DFT results

[r²SCAN] underdense amorphous InGaZnO₄ of density 5.24 g/cm³, O atom (bonded to 1 In and 2 Ga; 3.11 Å from the defect) (the lower in coupling of 2 such) at an O vacancy (charge 0; the missing O was bonded to 2 In and 1 Ga; nearest metals In at 2.4 Å, In at 2.5 Å, Ga at 3.1 Å, Ga at 3.4 Å and In at 3.5 Å) (remark: such values missed their lab check; a learned potential made the glass): ¹⁷O NMR quadrupolar coupling parameter C_Q = 4.89 MHz, quadrupolar asymmetry = 0.34